Q: What does vdW-DF give for Va_{Al}⁰ in AlSb (space group F-43m) (calculated in a cell of 32 atoms) (remark: doubtful)?
A: The net μ_spin per cell is 0.315 μ_B and the largest on-site spin moment is 0.017 μ_B.

Q: What does SCAN give for Zr_{Ta} in TaVO5 (space group Pnma) (site fraction 1/4) (remark: doubtful)?
A: The net μ_spin per cell is 1 μ_B.

Task: estimate the PBEsol result for Fe_{Ti} in rhombohedral BaTiO3 (site fraction 1/7) (remark: doubtful).
Answer: net μ_spin per cell 2 μ_B

Task: estimate the PBEsol result for Va_{Si}⁰ in ordered Ge0.5Si0.5O2 (space group Cmmm) (calculated in a cell of 24 atoms) (remark: doubtful: the moment doesn't fit the electron count, so bands are partly filled on this k-mesh).
Answer: net μ_spin per cell 3.657 μ_B and largest on-site spin moment 0.502 μ_B